Computed values

Q: What does GFN1-xTB (tight binding) give for Al4Ga2NP2As3 in #8?
A: The energy of mixing from Ga6NP2As3 and Al6NP2As3 in the Cm structure is -29.21 meV/atom.